DFT results

With HSE06-D3(BJ)//r2SCAN+rVV10, we obtain for the reaction P(SiH3)3(g) → P(SiH3)2* + SiH3* (dissociative adsorption; the two halves go to the two atoms of one dimer) at whichever two nearby dimer atoms give the lowest path (bare Si and bare Si) on clean Si(001) 2×1 (2.36 nm² surface cell) (remark: not checked against measurements) a reactant adsorption energy (negative if bound) of -2.12 eV, a reaction energy from separated reactants to product of -3.02 eV and a product energy referenced to the separated reactants, at the energetically preferred site found of -3.22 eV. With HSE06-D3(BJ)//r2SCAN+rVV10 with a ωB97M-V cluster correction, we obtain for the etch step (*O)3Si(SH) + HCl(g) → (*O)3SiCl + H2S(g) (HCl replacing SH) on hydroxylated α-cristobalite SiO2(101) (4.9 OH/nm², single silanols) (1.63 nm² surface cell) (remark: not checked against measurements) an E_ads of the reactant (negative if bound) of -0.29 eV, an E_rxn (non-interacting products minus non-interacting reactants) of -0.27 eV, an energy of the adsorbed products relative to the separated reactants of -0.73 eV and an E_des of the gaseous product of 0.46 eV. With r2SCAN+rVV10, we obtain for the reaction H2(g) + Cl* → H* + HCl(g) (exchange with a surface group; the two bonds swap partners) at a surface Ge atom on Cl-terminated Ge(001)-(2×1) (2.56 nm² surface cell) (remark: not checked against measurements) a reactant adsorption energy (negative if bound) of -0.03 eV, a reaction energy with both reactants and products at infinite separation of 0.55 eV, a reaction energy ΔE, separated reactants → adsorbed products (before desorption) of 0.42 eV and a desorption energy of the volatile product of 0.13 eV. With rev-vdW-DF2//r2SCAN+rVV10, we obtain for the etch step (*N)2(*NH)SiF + CHF3(g) → (*N)2SiF2 + *NH(CHF2) (CHF3 breaking the Si-N back bond (to *NH)) on NH2/NH-terminated β-Si3N4(0001) (6.0 and 6.0 nm⁻², respectively) (1.50 nm² surface cell) (remark: not checked against measurements) a reactant adsorption energy before reaction (negative means binding) of -0.29 eV and a reaction energy relative to the separated reactants of 2.74 eV. With rev-vdW-DF2//r2SCAN+rVV10, we obtain for the etch step (*Ge)(*Si)(*SiCl)GeCl + Cl2(g) → (*Si)(*SiCl)GeCl2 + *GeCl (Cl2 breaking the Ge-Ge back bond) on Cl-terminated Si0.5Ge0.5(100)-(2×1) with one Cl per dimer atom (at the Ge that starts bonded to Cl at 2.16, Si at 2.40, Si at 2.47 and Ge at 2.44 Å, whose 2.44 Å bond breaks, 1.22 nm² cell) (remark: not checked against measurements; one random arrangement of the alloy) an E_ads of the reactant (negative if bound) of -0.19 eV and a product energy relative to the separated reactants of -1.34 eV.